DFT results

Task: estimate the PBEsol ΔSCF on r2SCAN+rVV10 geometries result for a surface W atom (bonded to 10 W, and to Cl of the adsorbate; 0.1 Å above the adsorbate-free surface's top heavy atom) beside intact adsorbed HCl on adsorbate-free W(110) (coverage 0.88 per nm²) (remark: its lab check passed, but had no case like this; at best metastable, as a reacted form is lower).
Answer: E_B(W 4f7/2) (E_F = 0, calibrated to one experimental line) 31.29 eV and W 4f7/2 chemical shift referenced to the substrate's own W 4f7/2 line -0.10 eV